[PET-MAD-S 1.6+D3(BJ) (machine-learned potential)] Al2SiO5 (space group Cmcm), (001) face, film thickness 13.6 Å: surface energy = 1.86 J/m2
[DFT-PBEsol] AlGa3Sb4 (space group P3m1), (11-20) face, film thickness 4.3 Å: surface energy = 0.47 J/m2
[DFT-PBE] zinc-blende ZnSe (space group F-43m), (110) surface, 5.9 Å film (remark: doubtful: it includes the strain energy of another functional's geometry): surface energy = 0.32 J/m2; vs experiment: surface energy = 0.6 J/m² ((110) face, fracture energy, fracture experiments)
[AM05] Zr2AlN (space group P63/mmc), (10-10) surface, 8.4 Å film (remark: doubtful: it includes the strain energy of another functional's geometry): surface energy = 2.41 J/m2
[DFT-PBE] Zn2HgMg2Te5 (space group R3m), (11-20) face, film thickness 6.8 Å: surface energy = 0.24 J/m2
[DFT-PBEsol] Sn2LiAs2 (space group R-3m), (11-20) face, film thickness 6.0 Å: surface energy = 0.59 J/m2
[MACE-MPA-0 (machine-learned potential)] Hg5Se4Te (space group I-4m2), (100) surface, 4.4 Å film: surface energy = 0.08 J/m2
[DFT (LDA)] Ge2STe (space group Cm), (010) face, film thickness 6.0 Å (remark: doubtful: it includes the strain energy of another functional's geometry): surface energy = 0.48 J/m2